## H2FeO2 (P-3m1), sheet, layer count 2
HSE03 results
remark: doubtful
magnetization M: 0.80 μ_B/atom

## CuCo (10-10) surface (P-3m1), t_film = 6.5 Å
DFT-PBE results
electronic density of states near the Fermi level (within about 0.2 eV): 0.818 states/eV per atom
spin polarization ratio near the Fermi energy: -60.18 %
largest on-site spin moment: 1.846 μ_B